diamond cubic Si (Fd-3m), Ge on Si's site next to interstitial Li, charge +1, C3v symmetry by r2SCAN → defect bond length d_Li-Ge from a single-k-point calculation in the 64-site supercell 2.436 angstrom, total magnetic moment (spin contribution) 0 μB